DFT results

r2SCAN gives H interstitial in amorphous In-Zn-O (In:Zn = 5:1) (174-atom sample no. 4) (remark: a learned potential made the glass; not checked against measurements; the RPA puts such levels lower in energy) a (+1/-1) CTL below the CBM (minimum-energy site for each charge, hydridic H only at -1) of -1.51 eV.

r2SCAN gives a Zn atom (bonded to 4 O; to 6 O without the defect; 3.52 Å from the defect) at an O vacancy holding one H (charge -1; as H on metal; the missing O was bonded to 2 In and 1 Ga; nearest metals Ga at 2.0 Å, In at 2.6 Å, In at 2.9 Å, Ga at 2.9 Å and Zn at 3.3 Å) in low-density amorphous structure of InGaZnO₄ at 5.53 grams per cubic centimetre (remark: such values missed their lab check; a learned potential made the glass; metals trap two of the electrons, and in HSE06 such forms are almost never as stable as charge +1) a ⁶⁷Zn NMR quadrupolar coupling parameter C_Q of 28.5 MHz and a quadrupole asymmetry parameter η of 0.31.